* Fe3Pt2Ni3 (space group P4mm, tetragonal), neutral hydrogen in an interstitial position, periodic cell with 32 atoms: r2SCAN meta-GGA maximum host-atom displacement 0.058 Å
* CoSb2-type IrN2, substitutional erbium impurity at the iridium site, 1 out of 12: r2SCAN meta-GGA M_tot per cell 3 μB, highest spin moment of any atom 2.869 μB
* Sn5STe4 (space group C2/m, monoclinic), neutral missing tin atom (site 3 of 3), 30-atom simulation cell, with respect to the elemental phases: SevenNet-0 (machine-learned potential) E_form 0.30 eV
* ScNbSi (space group I4/mmm, tetragonal), neutral scandium antisite on the niobium site, periodic cell with 30 atoms: rev-vdW-DF2 DOS within ~0.4 eV of EF 0.867 states/eV per atom
* Hg3ZnTe4 (space group Pc): DFT (PBEsol) enthalpy of formation -0.20 eV atom⁻¹
* Ag3Cu(110) surface (space group P4/mmm, tetragonal), film 8.0 angstroms in thickness: DFT (PBEsol) surface energy 1.22 J/m^2
* MgHgSe2 (space group Cm, monoclinic): r2SCAN meta-GGA mean atomic volume 27.8 Å³/atom
* AgBSe2 (space group P-1, triclinic), two-dimensional structure, 2-layer stack: PBEsol+D3(BJ) ionization potential 5.48 eV